Computed values

Formula; Symmetry; System; Theory; Result; observed
PrSbTe; P4/nmm; -; DFT (PBE); "theoretical density 7.284 g/cm^3; ⟨dNN⟩ 3.166 Å; lattice parameter a 4.373 Å; cell length c 9.307 Å; avg. NN distance at the Pr site (9 neighbors) 3.294 Å"; -
RbKRhF6; F-43m; under uniaxial strain of -1.5% in the [001] direction; DFT (PBEsol); "theoretical density 3.839 g/cm^3; ⟨dNN⟩ 2.156 Å; minimum first-shell distance around Rb 2.962 Å; longest center-to-vertex distance in the Rb coordination polyhedron 2.991 Å"; -
ScInN2; P4/mmm; -; DFT (PBEsol); "theoretical density 6.529 g/cm^3; ⟨dNN⟩ 2.277 Å"; -
ScGe2SbSe5; P3m1; -; rVV10; "theoretical density 5.189 g/cm^3; ⟨dNN⟩ 2.775 Å; lattice parameter a 4.022 Å; cell length c 16.15 Å; average distance from the Se site to its first coordination shell 2.833 Å"; -
AlLuO3; P-3m1; -; DFT (PBE); "theoretical density 7.601 g/cm^3; ⟨dNN⟩ 2.079 Å; lattice parameter a 3.298 Å; cell length c 11.59 Å; avg. NN distance at the Al site (7 neighbors) 2.152 Å"; AlLuO3 (perovskite, Pnma): density 8.3 g/cm³ (single crystal, Ce-activated)
MgZn3S4; Pmm2; -; DFT (PBE); "theoretical density 3.463 g/cm^3; ⟨dNN⟩ 2.371 Å; lattice parameter a 3.893 Å; unit cell dimension b 7.797 Å; cell length c 5.508 Å; avg. NN distance at the S site (4 neighbors) 2.386 Å"; -
AgBiV2O7; C2; -; DFT (PBEsol); "theoretical density 5.378 g/cm^3; ⟨dNN⟩ 1.809 Å; lattice parameter a 7.287 Å; unit cell dimension b 9.107 Å; cell length c 5.038 Å; conventional-cell β 101.4 deg"; -
Ti2Ag; I4/mmm; -; DFT (PBEsol); "theoretical density 6.816 g/cm^3; ⟨dNN⟩ 2.803 Å; lattice parameter a 2.877 Å; cell length c 11.98 Å; avg. NN distance at the Ti site (12 neighbors) 2.846 Å"; a = 2.95 Å (MoSi2 type (C11b))
Zn2STe; P6_3mc; P3m1 site ordering, fraction of unlike pairs = 50%; DFT (PBE); "theoretical density 4.904 g/cm^3; ⟨dNN⟩ 2.441 Å"; -
GaSb (gallium antimonide); -; -1% equibiaxial strain in (001); DFT (PBEsol); "theoretical density 5.634 g/cm^3; ⟨dNN⟩ 2.637 Å; minimum first-shell distance around Sb 2.637 Å; longest center-to-vertex distance in the Sb coordination polyhedron 2.637 Å; εzz (z normal to the (001) plane) 0.916 %"; unstrained GaSb (F-43m): density 5.6137 g/cm³ (single crystal, 298 K)
In2AlN3; P3m1; -; DFT (PBE); "theoretical density 5.825 g/cm^3; ⟨dNN⟩ 2.034 Å; lattice parameter a 3.411 Å; cell length c 16.90 Å; avg. NN distance at the N site (4 neighbors) 2.100 Å"; -
RbAlSiO4; P6_3; -; DFT (r2SCAN); "theoretical density 3.204 g/cm^3; ⟨dNN⟩ 1.843 Å; lattice parameter a 5.270 Å; cell length c 8.814 Å; avg. NN distance at the Rb site (9 neighbors) 3.062 Å"; RbAlSiO4 (Pna21): density 3.14 g/cm³